Simulation summary

Crystal & Symmetry & Case & Functional & Remark & Result \\
\hline
Y2BiO2 & I4/mmm & - & DFT (LDA) & - & DOS within ~0.4 eV of EF 0.127 states/eV per atom \\
Zr8Ge2C3N3 & P-3m1 & neutral Zr vacancy (next to 6 N), 48-atom cell & DFT-PBEsol & - & DOS within ~0.4 eV of EF 0.281 states/eV per atom \\
CaFAt & #129 & sheet, 3 layers & r2SCAN+D4 & - & E_vac − E_CBM 2.23 eV \\
Y₄ScSe₄ & #87 & (110) face, 6.2 Å film & DFT-HSE06 & doubtful: it includes the strain energy of another functional's geometry & surface energy σ 0.71 J/m2 \\
Y₃Mn₃S₈ & #166 & V_Mn× (4-fold site), 28-atom cell & N12 & not the ground state & DOS within ~0.4 eV of EF 0.255 states/eV per atom; electron spin polarization in an energy window around EF 59.15 %; total spin moment ms of the cell 21 μB; largest local magnetic moment (spin contribution) 4.055 μB \\
BaHf₄S₈ & #166 & - & DFT-r2SCAN & - & DOS within ~0.4 eV of EF 0.334 states/eV per atom \\
MgCdSTe & #123 & - & DFT-PBEsol & - & DOS within ~0.4 eV of EF 0.133 states/eV per atom \\
Sr4Zn3Ge & Pmm2 & neutral Zn interstitial, 32-atom cell, from the pure elements & DFT-r2SCAN & - & ΔEf 0.51 eV \\
Mg₃Ni₅O₈ & #166 & Cr_Ni (site 1 of 3), 1 in 10 & r2SCAN+rVV10 & not the ground state; doubtful: it includes the strain energy of another functional's geometry & energy of substitution -1.35 eV \\
ZrPd₇As₂ & #139 & (100) face, 8.1 Å film & r2SCAN+D3(BJ)-ATM & - & work function Φ 4.53 eV \\
MgNi2In4 & R-3m & (11-20) surface, 10.7 Å film & DFT-r2SCAN & - & DOS within ~0.2 eV of EF 0.487 states/eV per atom \\
Y₂Pd₆B & #225 & Pd_Y×, 36-atom cell, from the pure elements & r2SCAN-L & doubtful: it includes the strain energy of another functional's geometry & ΔEf 1.90 eV \\
Cr₂₃C₆ & #225 & Mg_Cr (4-fold site), 1 in 23 & DFT-PBEsol & - & DOS within ~0.4 eV of EF 0.879 states/eV per atom \\
InSn₃Se₄ & #123 & (110) face, 5.9 Å film & DFT-HSE06 & - & work function Φ 4.21 eV \\
Mo2AlN & P63/mmc & - & DFT-PBEsol & - & DOS within ~0.4 eV of EF 0.715 states/eV per atom \\
TiTa₃O₆ & #148 & Cl_O (4-fold site), 1 in 24 & DFT-r2SCAN & - & largest local magnetic moment (spin contribution) 0.177 μB \\
BaCd₂ & #74 & - & DFT-PBEsol & - & volume per atom 30.2 Å3/atom \\
Sn₂SSe₃ & #31 & sheet, 1 layer & r2SCAN+rVV10 & doubtful & ionization potential (IP) 6.36 eV \\
WPd₁₂In₃ & #123 & V_Pd× (site 5 of 5), 32-atom cell, from the pure elements & PET-MAD-S 1.6 (machine-learned potential) & - & ΔEf 1.17 eV \\
HfCoPt2 & I4/mmm & - & DFT-PBEsol & - & longitudinal wave velocity of the polycrystalline aggregate 4.647 km/s; speed of sound (shear waves, polycrystal) 2.485 km/s; θD^el 335.6 K \\
Pt₃Zn₂ & - & (0001) film, about 11 Å thick ({111} on the underlying cubic axes) & DFT-PBEsol & - & DOS within ~0.2 eV of EF 0.500 states/eV per atom \\
RbAgS3 & C2/c & (001) surface, 14.0 Å film & PET-OMat-S (machine-learned potential) & - & surface energy σ 0.07 J/m2 \\
Ag₂V₃S₆Te & #189 & (101̄0) face, 9.4 Å film & DFT (LDA) & doubtful: it includes the strain energy of another functional's geometry & surface energy σ 1.27 J/m2 \\
Ba₄Mg₃Ag & #123 & - & DFT-PBEsol & - & bulk elastic modulus 20 GPa \\
Ca₂Ir₅B₄ & #69 & V_Ir× (site 1 of 3), 44-atom cell & r2SCAN+SOC & - & DOS within ~0.4 eV of EF 0.217 states/eV per atom \\
In₂MnTeO₈ & #65 & Mg_In, 1 in 4 & HISS & - & calculated largest energy gap near the Fermi level 1.168 eV; calculated ε(lowest unoccupied) − ε(highest occupied) 0.487 eV; total spin moment ms of the cell 5 μB; largest local magnetic moment (spin contribution) 2.776 μB \\
MgNi₂Si₂ & #139 & Zn_Si, 1 in 10 & DFT-PBEsol & - & DOS within ~0.4 eV of EF 0.471 states/eV per atom \\
SrCaMgAsSb & #36 & (100) face, 4.5 Å film & DFT-HSE06 & - & E_vac − E_CBM 2.78 eV \\
Hf₅Zn₃ & #123 & (110) face, 4.5 Å film & DFT-r2SCAN & - & average nearest-neighbor distance ⟨dNN⟩ 2.792 angstrom; height difference between the highest and lowest nuclei in the film 2.962 angstrom; closest atom–atom distance 2.760 angstrom \\
K₂MnH₆ & #225 & (110) face, 5.7 Å film & MS0 & - & E_vac − E_CBM 2.29 eV \\
Pt₂NiGe₄ & #166 & - & DFT-PBEsol & - & formation energy -0.36 eV atom⁻¹ \\
RhCo & P4/mmm & (101) surface, 10.5 Å film & PBEsol+DMFT & - & maximum long-time d-shell magnetic moment in the paramagnetic phase 1.322 μB; largest equal-time local magnetic moment of any d shell 1.844 μB; mass enhancement factor 2.519 \\